Compound  System  Functional  Remark  Turning-point distance for a collision energy of 1 eV [angstrom]  Turning-point distance for a collision energy of 3 eV [angstrom]  Turning-point distance for a collision energy of 10 eV [angstrom]  Turning-point distance for a collision energy of 30 eV [angstrom]  Turning-point distance for a collision energy of 100 eV [angstrom]  Turning-point distance for a collision energy of 300 eV [angstrom]
free pair of neutral helium and neon atoms  lowest-energy electronic solution found, head-on encounter, energy as ECM  scalar-relativistic CCSD(T)  the same calculation in r2SCAN missed its lab check on noble gases' repulsion below 80 eV  1.545  1.294  1.010  0.720  0.414  0.2607